Simulation summary

Formula & Symmetry & Case & Method & Electron effective mass [m_0] & experiment \\
\hline
AgAuSnO2 & C2/c & - & DFT-PBEsol & 0.41 & - \\
Cu2InAlS2TeSe & P1 & 2 + 2 superlattice & DFT-r2SCAN & 0.15 & - \\
Na2Sr2ZnHgBi2 & P-4m2 & 2 + 2 superlattice & DFT-r2SCAN & 0.21 & - \\
4H-SnSe2 & P63mc & - & GLLB-SC & 0.34 & SnSe2 (P-3m1): electron mass 0.4 m_e (single crystal, effective mass, n-type, uncertainty 0.2) \\